DFT results

orthorhombic SrCaZr2O6 (Cmmm) / PBE+U / effective mass of electrons 0.55 mₑ
cubic AlCNi3 (Pm-3m) / DFT-PBE / calculated band gap 0.00 eV
ScInO3 (R32), -0.5% uniaxial strain along [1-100] / SevenNet-l3i5 (machine-learned potential) / cell volume per atom 12.6 Å³ per atom
ThRu2Ge2 (I4/mmm), +0.8% uniaxial strain along [110] / DFT-r2SCAN / mean density of states in a window of roughly ±0.2 eV centred on E_F 0.435 states/eV per atom / strain-induced change in total energy 0.893 meV/atom / uniaxial stress σ (positive in tension) 2.009 GPa
trigonal Ge7Si (P3m1) / HSEsol / calculated band gap 0.63 eV
GeSi3C6 (Cm), +1.2% biaxial strain in the (010) plane / r²SCAN+D3(BJ) / mean density of states in a window of roughly ±0.2 eV centred on E_F 0.121 states/eV per atom
rhombohedral SnGeSb4Te8 (R-3m) / rVV10 / ΔH_f -0.15 eV atom⁻¹
InGaAs2 (Cm), +1.6% uniaxial strain along [010], other dimensions held / DFT-PBEsol / strain-induced change in total energy 1.828 meV/atom / uniaxial stress σ (positive in tension) 1.574 GPa
L12 MnZn3 (Pm-3m) / DFT-PBE (remark: not the ground state) / mean density of states in a window of roughly ±0.2 eV centred on E_F 0.576 states/eV per atom / mean Fermi velocity ⟨v_F⟩ 4.959 10⁵ m/s / electron spin polarization in an energy window around E_F -30.26 % / largest atomic spin magnetic moment 2.897 μ_B / energy relative to the P63/mmc phase -8.77 meV/atom [lab value: MnZn3 (α): ordered moment = 2.5 μB (for Mn, neutron diffraction)]
CsCl-type ScCd, at 1 gigapascals / DFT-r2SCAN / cell volume per atom 21.5 Å³ per atom
monoclinic ScRh3Co3P4 (Pm), uniaxially strained by -1.2% along [010] / DFT (LDA) / calculated band gap 0.00 eV
rhombohedral InGaAl2S6 (R3) / DFT-PBE (remark: doubtful: it includes the strain energy of another functional's geometry) / ΔH_f -0.77 eV atom⁻¹
monoclinic MgVAsO6 (Cm), at 1.5 gigapascals / GLLB-SC / calculated minimum direct band gap 3.919 eV
tetragonal Sn2SeTe (P4/mmm), +1.5% (100) biaxial strain / DFT (LDA) / strain-induced change in total energy 4.022 meV/atom / average in-plane stress (σ_xx + σ_yy)/2 (tensile > 0) 1.506 GPa
orthorhombic Fe2CoPd3Ni2 (Pmmm), (100)-plane biaxial strain: +3%, cell clamped out of plane / DFT (LDA) / mean density of states in a window of roughly ±0.2 eV centred on E_F 0.727 states/eV per atom / electron spin polarization in an energy window around E_F -57.93 % / largest atomic spin magnetic moment 2.925 μ_B / strain-induced change in total energy 30.86 meV/atom / average in-plane stress (σ_xx + σ_yy)/2 (tensile > 0) 12.80 GPa
austenite (iron) / DFT-PBE (remark: not the ground state) / density 8.790 g/cm^3 / mean NN distance 2.462 Å / lattice parameter a 3.482 Å / mean bond length between the Fe site and its 12 nearest neighbours 2.462 Å [lab value: density = 7.65 g/cm³ (γ, fcc, high-temperature phase), a = 3.59 Å (γ, fcc)]